At the r²SCAN level, In5 Y4 (space group P63/mcm) shows a nearest neighbours (Y–In) of 3.06 Å and a nearest neighbours (In–In) of 3.23 Å. According to r²SCAN, Al3 Cr1 Ge2 Zr3 (space group P-62m) has a nearest neighbours (Cr–Al) of 2.57 Å, a nearest neighbours (Al–Ge) of 2.61 Å and a nearest neighbours (Zr–Cr) of 2.81 Å. According to r²SCAN, Ca1 La2 Ni2 (space group P4/mbm) has a nearest neighbours (Ni–Ni) of 2.59 Å, a nearest neighbours (La–Ni) of 2.98 Å and a nearest neighbours (Ca–Ni) of 3.16 Å. According to r2SCAN+U+rVV10, Cl6 H1 Ni1 Rb2 (space group C2/m) has a nearest neighbours (H–Cl) of 1.56 Å, a nearest neighbours (Ni–Cl) of 2.21 Å and a nearest neighbours (Rb–Cl) of 3.36 Å. At the r2SCAN+rVV10 level, KSrBi (space group Pnma) shows a nearest neighbours (Sr–Bi) of 3.34 Å and a nearest neighbours (K–Bi) of 3.65 Å. According to r²SCAN, Ca1 Cu4 Ni1 (space group P-6m2) has a nearest neighbours (Ni–Cu) of 2.45 Å, a nearest neighbours (Cu–Cu) of 2.46 Å and a nearest neighbours (Ca–Ni) of 2.89 Å. At the r2SCAN+rVV10 level, C9H15N3O (space group P-1) shows a nearest neighbours (H–N) of 1.03 Å, a nearest neighbours (C–H) of 1.08 Å, a nearest neighbours (C–O) of 1.25 Å and a nearest neighbours (C–N) of 1.31 Å. At the r²SCAN level, Au5 La2 Zn5 (space group Pmmm) shows a nearest neighbours (Zn–Zn) of 2.69 Å, a nearest neighbours (Au–Zn) of 2.70 Å and a nearest neighbours (La–Au) of 3.08 Å. At the r²SCAN level, H8 Ir1 La1 Na2 (space group P-3m1) shows a nearest neighbours (Ir–H) of 1.67 Å, a nearest neighbours (Na–H) of 2.24 Å and a nearest neighbours (La–H) of 2.56 Å. According to r2SCAN+rVV10, Mg2 Ra1 Sb2 (space group P-3m1) has a nearest neighbours (Mg–Sb) of 2.89 Å and a nearest neighbours (Ra–Sb) of 3.60 Å. At the r²SCAN level, Ca1 Ga2 O6 Te1 (space group C2/c) shows a nearest neighbours (Ga–O) of 1.83 Å, a nearest neighbours (Te–O) of 1.95 Å and a nearest neighbours (Ca–O) of 2.23 Å. According to r2SCAN+rVV10, Fr3AuI6 (space group Immm) has a nearest neighbours (Au–I) of 2.66 Å and a nearest neighbours (Fr–I) of 3.82 Å. According to r²SCAN, TaRuRhZn (space group F-43m) has a nearest neighbours (Ru–Zn) of 2.66 Å, a nearest neighbours (Ta–Rh) of 2.66 Å and a nearest neighbours (Ta–Ru) of 2.66 Å. According to r²SCAN, Cu4 Na2 S3 (space group C2/m) has a nearest neighbours (Cu–S) of 2.25 Å and a nearest neighbours (Na–S) of 2.78 Å. At the r2SCAN+rVV10 level, C2H8Fe2N8O7S4 (space group P-1) shows a nearest neighbours (N–H) of 1.01 Å, a nearest neighbours (O–N) of 1.15 Å, a nearest neighbours (C–N) of 1.32 Å, a nearest neighbours (O–S) of 1.45 Å, a nearest neighbours (Fe–N) of 1.65 Å and a nearest neighbours (C–S) of 1.73 Å. According to r²SCAN, Au5 Sb1 Zn1 (space group P4/mmm) has a nearest neighbours (Au–Au) of 2.85 Å, a nearest neighbours (Au–Zn) of 2.85 Å and a nearest neighbours (Au–Sb) of 2.91 Å. At the r²SCAN level, Ge1 Ir2 La4 (space group I-42d) shows a nearest neighbours (La–Ir) of 2.81 Å and a nearest neighbours (La–Ge) of 3.03 Å. According to r2SCAN+U+rVV10, C6H18N2O10Te2V2 (space group P21/c) has a nearest neighbours (N–H) of 1.05 Å, a nearest neighbours (H–C) of 1.09 Å, a nearest neighbours (V–O) of 1.63 Å, a nearest neighbours (H–O) of 1.78 Å and a nearest neighbours (O–Te) of 1.90 Å. At the r2SCAN+rVV10 level, C11H9CeN2O7 (space group P-1) shows a nearest neighbours (Ce–O) of 2.38 Å. According to r²SCAN, ScHfZnAl (space group F-43m) has a nearest neighbours (Hf–Zn) of 2.88 Å, a nearest neighbours (Sc–Al) of 2.88 Å and a nearest neighbours (Sc–Zn) of 2.88 Å. According to r²SCAN, Ca1 In5 Ni1 (space group P4/mmm) has a nearest neighbours (Ni–In) of 2.73 Å, a nearest neighbours (In–In) of 2.91 Å and a nearest neighbours (Ca–In) of 3.24 Å. At the r²SCAN level, As1 Ba2 Pd4 Sn3 (space group P-4m2) shows a nearest neighbours (Pd–Sn) of 2.68 Å, a nearest neighbours (Pd–As) of 2.69 Å and a nearest neighbours (Ba–Sn) of 3.49 Å. At the r2SCAN+rVV10 level, Bi5 La1 Y4 (space group Immm) shows a nearest neighbours (Y–Bi) of 3.14 Å and a nearest neighbours (La–Bi) of 3.18 Å. According to r²SCAN, Ca2Os2O7 (space group Fd-3m) has a nearest neighbours (Os–O) of 1.94 Å and a nearest neighbours (Ca–O) of 2.22 Å. At the r2SCAN+rVV10 level, C6H10EuN3O11P2 (space group C2/c) shows a nearest neighbours (O–H) of 0.98 Å, a nearest neighbours (C–H) of 1.09 Å, a nearest neighbours (O–N) of 1.23 Å, a nearest neighbours (C–O) of 1.24 Å, a nearest neighbours (C–N) of 1.33 Å and a nearest neighbours (P–O) of 1.50 Å. According to r²SCAN, Eu2 F1 K1 O10 Si4 (space group P21/c) has a nearest neighbours (Si–O) of 1.58 Å, a nearest neighbours (Eu–F) of 2.41 Å and a nearest neighbours (K–O) of 2.69 Å. According to r²SCAN, B2 O6 Rb2 Ti1 (space group R-3m) has a nearest neighbours (B–O) of 1.38 Å, a nearest neighbours (Ti–O) of 1.97 Å and a nearest neighbours (Rb–O) of 2.83 Å. According to r²SCAN, B1 Gd3 O9 W1 (space group P63) has a nearest neighbours (B–O) of 1.37 Å, a nearest neighbours (W–O) of 1.87 Å and a nearest neighbours (Gd–O) of 2.28 Å. According to r2SCAN+rVV10, Pb1 S8 Zr4 (space group R-3m) has a nearest neighbours (Zr–S) of 2.56 Å and a nearest neighbours (Pb–S) of 2.89 Å. At the r²SCAN level, LiCm2HO3 (space group Immm) shows a nearest neighbours (Li–H) of 1.73 Å, a nearest neighbours (Li–O) of 1.83 Å and a nearest neighbours (Cm–O) of 2.34 Å. At the r²SCAN level, La4 N2 S3 (space group C2/c) shows a nearest neighbours (La–N) of 2.35 Å and a nearest neighbours (La–S) of 2.96 Å. At the r²SCAN level, Co1 Si2 Ti2 (space group C2/m) shows a nearest neighbours (Co–Si) of 2.19 Å and a nearest neighbours (Ti–Si) of 2.56 Å.